Calculated properties

Formula, Symmetry, System, Method, Remark, Result
"initially bare GaN(10-10), after replacing 2 N by 3 O at 6.1 places per nm²", -, "reaction 2 N(surface) + 3 H2O(g) → 3 O(surface) + 2 NH3(g), A = 0.99 nm² per surface cell", r2SCAN+rVV10, not checked against measurements, mean reaction energy (from zero up to this coverage) -2.94 eV; mean reaction energy (from 4.1 per nm² up to this coverage) -2.79 eV
4H-carborundum, -, "pair made of vanadium at the silicon position and a missing carbon atom, 4H polytype, charge +2, spin 1/2, on the hexagonal site of C and the quasi-cubic site of Si, about Cs symmetry, nucleus: C with 3 Si at 1.89 to 1.90 Å and 1 V at 2.06 Å, 2.06 Å from the atom with the most spin", HSE06, -, isotropic ¹³C hyperfine coupling a -24.3 MHz; axial ¹³C hyperfine coupling b (A∥ = a + 2b) 1.57 MHz; net spin on the atom (in its Voronoi cell) -0.015 electrons; net s spin on the atom (in its PAW sphere) -0.004 electrons; net p spin on the atom (in its PAW sphere) -0.019 electrons
"TiN(111), with a full layer of NH in the places of the next N", -, "O atom (in C9H21O3Ti; bonded to C and Ti; accepting an H bond from N; one of 3 alike) of the adsorbed product of the step N-H* + Ti(OiPr)4 → N-Ti(OiPr)3* + iPrOH, coverage 1.08 per nm²", RPBE ΔSCF on r2SCAN+rVV10 geometries, "its lab check passed, but had no case like this; an idealized termination; the product may have lower forms; the hole is probably overscreened in this small cell", "core-level O 1s binding energy (from the Fermi level, calibrated to one measured line) 531.93 eV"
elemental silicon, -, "pair made of substitutional gold and substitutional bismuth, minimum-energy configuration at every charge state", DD-r2SCAN, the spin is unsure, "relaxation volume (charge 0) 18.2 Å³; slope of the formation energy with tensile biaxial strain in the (001) plane (charge 0, minimum over orientations) -246 meV/%; slope of the formation energy with tensile biaxial strain in the (001) plane (charge 0, maximum over orientations) -91 meV/%; slope of the formation energy with tensile strain under uniaxial stress along [110] (charge 0, minimum over orientations) -147 meV/%; slope of the formation energy with tensile strain under uniaxial stress along [110] (charge 0, maximum over orientations) 3 meV/%"
clean Pt(111), -, "surface Pt atom (bonded to 9 Pt, and to Mo of the adsorbate; 0.1 Å above the adsorbate-free surface's top heavy atom) beside intact adsorbed MoO2Cl2, adsorbate coverage of 0.94 per nm²", r2SCAN on r2SCAN+rVV10 geometries, "partly dissociated, with a bond stretched by over 18%", "Bader charge of Pt (ground state) -0.26 e; Bader charge of Pt (with the core hole, counting its charge) -0.19 e"
reaction SiH3Cl* → SiH3* + Cl* on Si-terminated PtSi(011) (axes b < a < c) precovered with 17.7 Pt per nm², -, lateral cell area: 1.58 nm², r2SCAN+rVV10//rev-vdW-DF2, "the same calculation in rev-vdW-DF2 missed its lab check on clean surfaces' barriers; a bond is so stretched that an adsorbate may be little more than its pieces; the path may rise further; only an estimate, as no saddle converged; further bonds break past the saddle; the top lies below the separated reactants or products", reverse activation barrier from the separately adsorbed products 1.31 eV
hexagonal tantalum disilicide, "P6222, #180", beryllium at the silicon position, PBEsol on r2SCAN geometries, not checked against measurements, solution energy (against bulk Be and bulk Si) 0.65 eV
a free-standing (011) film of 8 cation layers cut from monoclinic (P21/c) Hf0.5Zr0.5O2, -, "Hf and Zr in alternate planes, with 3 HF taken up on each face per 38 Å² cell", LDA on r2SCAN+rVV10 geometries, not checked against measurements; sensitive to the arrangement of H, magnitude of the difference between its faces' vacuum levels 0.06 eV
SiH2(NHtBu)2 adsorbed on bare GaAs(110), -, "molecular adsorbate, areal density 0.55 nm⁻²", r2SCAN+rVV10, -, deformation energy of the surface 0.45 eV; deformation energy of the adsorbate 0.46 eV; interaction energy of the deformed adsorbate and surface -2.10 eV; nonlocal dispersion term of the adsorption energy -0.62 eV
the gas-phase oxidative addition CoH(PF3)3 + NH3 → CoH2(NH2)(PF3)3, -, -, ωB97X-D3(BJ), "a species has a lower, rearranged form; the path may end in a higher isomer of the product; a species is a high-lying quintet, not what would really form", "N-H distance (broken bond, in the product) 3.48 Å; N-H Mayer bond order (broken bond, in the product) 0.00; Co-N distance (new bond in the product) 1.85 Å; Co-N Mayer bond order (new bond in the product) 1.04; Co-H distance (new bond in the product) 1.74 Å; Co-H Mayer bond order (new bond in the product) 0.42"
B diffusion along the Σ9 (221)[1-10] symmetric tilt grain boundary in bcc Mo, -, -, RPBE, the same calculation in r2SCAN missed its lab check, migration barrier of the interstitial B (along [1-10]) 1.38 eV; migration barrier of the interstitial B (along [11-4]) 2.02 eV
reaction Ru(CH3)Cp(CO)2* → Ru(CH3)Cp(CO)* + CO* on Ru(0001) precovered with 1.9 (Cp) per nm², -, lateral cell area: 1.59 nm², harmonic transition-state theory on rev-vdW-DF2, "this method missed its lab check on clean surfaces' barriers; may be too fast, as any rise to the separated fragments isn't counted", "log10 of the forward rate constant in s⁻¹ (200 °C) 10.4; log10 of the forward rate constant in s⁻¹ (300 °C) 11.0; log10 of the forward rate constant in s⁻¹ (400 °C) 11.4; log10 of the reaction probability per collision from the gas (300 °C, if the layer doesn't block it) 0.0"
Mo2N, I41/amd, Fe on N's site, r2SCAN, -, Bader charge of Fe -0.66 e; magnetic moment of Fe 0.69 μB; relaxation volume 10.4 Å³; shortest Fe-Mo distance 2.15 Å
the reaction Ni(CH3CH(CH2)CH3)Cl* → Ni(CH3C(CH2)CH3)Cl* + H* on Al-terminated Ni2Al3(10-11), -, -, rev-vdW-DF2, "this method missed its lab check; the barrier may be too low, as DFT didn't follow the whole path", activation barrier from the adsorbed reactant 0.30 eV
a-Ni54Al36O10, -, generated by melt quenching, r2SCAN on PBEsol geometries, "its elements have begun to separate, so it may depend on the cell's size; a learned potential made the glass", rough share of the projected density of states at the Fermi level (on Ni) 95 %; rough share of the projected density of states at the Fermi level (on Al) 4 %; rough share of the projected density of states at the Fermi level (on O) 1 %
α-aluminum(III) oxide, -, "pair made of nitrogen at the oxygen position and the copper interstitial, charge 0, atom: Al with 5 O at 1.83 to 2.17 Å and 1 N at 1.85 Å, 1.9 Å from the defect", HSE06 ΔSCF on r2SCAN geometries, "such values missed their lab check, which had only other elements", core-level Al 2p binding-energy shift (relative to the perfect crystal) -0.52 eV
amorphous In-Zn mixed oxide with a molar In-to-Zn ratio of 1:2, -, "O atom (bonded to 2 In and 2 Zn; 4.00 Å from the defect) at interstitial H (charge -1; as a hydroxyl; nearest metals Zn at 2.3 Å, Zn at 2.5 Å, In at 2.6 Å, In at 2.6 Å and In at 2.8 Å)", r2SCAN, "such values missed their lab check; a learned potential made the glass; it may ionize in a larger cell; metals trap two of the electrons, and in HSE06 such forms are almost never as stable as charge +1; includes a lasting rearrangement of the glass; the sign means little, as η is near 1", quadrupole coupling C_Q of ¹⁷O -1.97 MHz; field-gradient asymmetry η 0.92
α-cristobalite SiO2(101) with 4.9 single silanols per nm², -, "band of the bend of OH bonded to Si (mixed with the rock of CH3 bonded to N; antisymmetric N-C stretch of CH3 bonded to N; the higher in wavenumber of 2 such; one mode per cell) at the reacting site after the step O-SiMe3* + ZrCp(NMe2)3 → O-Zr(C5H5)(NMe2)2* + SiMe3(NMe2) (earlier: SiMe3(NMe2) binds at O-H and loses NMe2 as HNMe2), 1.6 nm² cell", r2SCAN+rVV10, such values missed their lab check in r2SCAN+rVV10; the product may have lower forms, harmonic wavenumber 1190 cm-1
the aqueous cleavage of the Si-O bond of Si(OSiH3)2(OCH3)-OSiH3 (a cluster model of SiO2) by H3PO4, -, "3 further explicit waters, etchant at 1 mol/L, an alternative to the lowest path found, associative path", LC-ωPBE-D3(BJ)/SMD//B3LYP-D4, this method missed its lab check, Gibbs energy barrier at 25 °C (largest rise from the reactants or any minimum reached first) 71.1 kJ/mol
O vacancy with added NH near the interface of amorphous HfO2 on amorphous In2O3, -, 0.6 Å from interface 1 on the amorphous In2O3 side, HSE06, one site in one model; the passivant doesn't stay bonded at the defect, net spin moment (charge state +6) 0.00 μB
reaction TaCp2N* → TaCp2* + N* on N-terminated ε-TaN(10-11), -, -, optB88-vdW//rev-vdW-DF2, "this method puts whole depositions too far uphill; an adsorbate's ring lies on the surface, and has nearly left its metal", reaction energy (each species adsorbed separately) 0.16 eV
amorphous In-Zn oxide (In:Zn = 2:1), -, "In atom (bonded to 5 O; 3.78 Å from the defect) at an O vacancy (charge +2; the missing O was bonded to 1 In and 3 Zn; nearest metals Zn at 1.8 Å, Zn at 2.0 Å, In at 2.7 Å, Zn at 2.7 Å and In at 3.3 Å)", LAK on r2SCAN geometries, "such values missed their lab check, which had only other elements; a learned potential made the glass", quadrupole coupling C_Q of ¹¹⁵In -298 MHz
interstitial Ge in 42% H a-SiC:H, -, "lowest-energy site per supercell, averaged over supercells", r2SCAN+rVV10 on r2SCAN geometries, "not checked against measurements; the glass is a bond-switching model; charge or spin leaves the guest in some cells; a charge between them is left out, as it didn't stay on the guest; inside a band", transition level above valence band (+2/0) -0.05 eV
surface reaction cyclo[CH(SiH)CHCHCHCH]* → cyclo[CH(Si)CHCHCHCH]* + H* over the Si-terminated (110) plane of Mo5Si3, -, -, harmonic transition-state theory on RPBE//rev-vdW-DF2, -, "log10 of the forward rate constant in s⁻¹ (200 °C) 4.9; log10 of the forward rate constant in s⁻¹ (300 °C) 6.2; log10 of the forward rate constant in s⁻¹ (400 °C) 7.2; log10 of the backward rate constant in s⁻¹ (300 °C, per site at unit coverages) 4.3"
vapor-phase elimination of atomic Cl from WCl4Br to give WCl3Br, -, -, CCSD(T)//ωB97X-D3(BJ), not checked against measurements; some of this molecule's thresholds have a large triples correction, bond dissociation energy at 0 K 2.71 eV
CoSi2, Fm-3m, "cleavage through a sheet of Nb on Co sites in the (111) plane, fluorite-type structure, 2.05 Nb per nm² or 1 per 4 primitive cells of the plane, neutral cell, cut between atomic planes 1.53 Å apart, with Si outermost on both sides", PBEsol on rescaled r2SCAN geometries, not checked against measurements, "change in the relaxed work of separation per Nb atom (its segregation energy from the crystal to the new surface, negative if it embrittles) -1.13 eV; relative change in the relaxed work of separation (from the pure crystal's) -10.8 %; relaxed work of separation (both faces together) 3.05 J/m²"
reaction Ni(tmeda)Cl2(g) + CH3CH2OH(g) → Ni(s) + tmeda(g) + CH3CHO(g) + 2 HCl(g), -, tmeda: tetramethylethylenediamine, RPBE//rev-vdW-DF2, "this method missed its lab check, putting depositions too far uphill", electronic reaction energy 1.09 eV; reaction free energy with each gas at 1 bar (200 °C) -0.81 eV; reaction free energy with each gas at 1 bar (300 °C) -1.13 eV; reaction free energy with each gas at 1 bar (400 °C) -1.45 eV
interstitial O near the interface of SiO2 on Si(110), -, "4.8 Å into the amorphous SiO2 from interface 1, bonded to 2 Si at charge 0, bonded to 2 Si at charge -2", HSE06, one site in one model; the defect moves or rebonds away from this site; not converged with the cell's size; its depth differs with its charge; this method missed its lab check; includes rebonding, mass-weighted displacement ΔQ between the charge states (0/-2) 22.9 amu^½ Å
added chlorine atom in amorphous Ru37Ta37N26, -, "in one cell, at the highest saddle of the easiest endless path, with nearby atoms Ru 2.25, Ru 2.26, Ru 2.33, Ru 2.37, Ru 2.44, Ta 2.47 Å away, without zero-point energy", PBEsol on rescaled r2SCAN geometries, not checked against measurements; an unconverged hop may be higher; for H in metallic glasses such barriers are mostly above the measured ones; a learned potential made the glass, "activation energy of permeation (per atom, from Cl2 gas) 3.31 eV"
"amorphous Si2N2O surface with 1.7 NH2/nm², 3.4 OH/nm² and 3.4 NH/nm²", -, "etch step (*N)(*O)2SiF + HF(g) + HF(g) → (*N)(*O)SiF2 + *OH + HF(g) (HF breaking the Si-O back bond, with a second HF as the proton's relay), bond cleavage at the Si initially bound to F (1.59 Å), O (1.62 Å), O (1.62 Å) and N (1.70 Å), the broken bond being 1.62 Å long, 1.18 nm² cell", r2SCAN+rVV10, "its edge-sharing tetrahedra may be unusually reactive; one patch of a glass that a learned potential made; one site of one small amorphous model; the surface is metastable, as it has a lower form", "highest occupied level of the slab (after the step, with any gaseous product gone, relative to vacuum) -6.02 eV; lowest unoccupied level of the slab (after the step, with any gaseous product gone, relative to vacuum) -1.50 eV; change in the cell's outward dipole (after the step, with any gaseous product gone, from the surface before the step) 0.02 e Å"
CH3 adsorbed on Al/Sc-terminated Al3Sc(111) precovered with 2.5 Me-amd per nm², -, "2.03 nm² cell, Me-amd: N,N'-dimethylacetamidinate", optB88-vdW//rev-vdW-DF2, the same calculation in rev-vdW-DF2 missed its lab check on clean surfaces; the clean surface's cell may differ in width, change in adsorption energy from the clean surface (positive if weaker) 0.15 eV
aluminium nitride, -, "pair made of gallium at the aluminum position and a missing nitrogen atom, charge -2, spin 1/2, about Cs symmetry, nucleus: Al with 4 N at 1.88 to 1.91 Å, 3.32 Å from the atom with the most spin, mean of 2 alike", DD-PBE0 on HSE06 geometries, the isotropic part lacks core polarization, isotropic ²⁷Al hyperfine coupling a 15.6 MHz; axial ²⁷Al hyperfine coupling b (A∥ = a + 2b) 1.05 MHz